DFT results

## B₄N₂PAs (P3m1), +1.5% [112̄0]/[0001] shear strain
PET-MAD-S 1.6 (machine-learned potential) results
lowest optical phonon frequency at Γ (imaginary shown as negative): 138.1 cm^-1

## GaAg₃ (Pm3̄m)
WC results
D(E) averaged from about 0.2 eV below to about 0.2 eV above EF: 0.331 states/eV per atom
avg. Fermi velocity vF: 10.81 10⁵ m/s

## ordered Cd₂PbSe₁.₅S₀.₅Te (C2)
PBEsol+D3(BJ) results
calculated E_gap: 0.92 eV

## Cu₂Si (Fm3̄m)
LDA results
remark: without LO-TO splitting
highest-frequency Γ mode without LO–TO splitting: 347 cm^-1

## Fe₃YLa₂Si₆ (C2/m)
WC results
average volume per atom: 17.3 Å3/atom

## Si₂GeGa (Cm)
r2SCAN results
λ: 0.644
electron mean free path at 300 K: 6.281 nm

## PtPdTi₆ (Pm3̄)
optB86b-vdW results
D(E) averaged from about 0.4 eV below to about 0.4 eV above EF: 1.300 states/eV per atom
maximum zone-centre vibrational frequency of the computational cell: 301.8 cm^-1
alloy formation enthalpy from the Pm3̄n parent compounds Ti₃Pt and Ti₃Pd: 1.973 meV atom⁻¹

## BiCaPO₆ (P312)
PBEsol+D3(BJ) results
calculated Eg^dir: 1.938 eV